Calculated properties

glassy InGaZnO4, Zn atom (bonded to 4 O at 1.95 to 2.02 Å), non-defective cell, melt-quench realization 3 | r2SCAN with semicore states (remark: such values missed their lab check; a learned potential made the glass) | ⁶⁷Zn C_Q: -14.3 MHz